DFT results

formula  symmetry  expt.  functional  optical dielectric constant calculated with r2SCAN
chalcopyrite copper gallium sulfide  #122  electronic permittivity = 6.15 (chalcopyrite)  r2SCAN  7.42
rhombohedral barium titanate  -  BaTiO3 (P4mm): electronic permittivity = 5.76 (square of refractive index)  r2SCAN  5.24
SrHgO2  R-3m  -  r2SCAN  3.59
tetragonal ordered In₀.₅Al₀.₅N  #122  -  r2SCAN  5.60